Computed values

orthorhombic Ru4Al3Si (Pmmm) / hybrid DFT (HSE06) / calculated electronic band gap 0.00 eV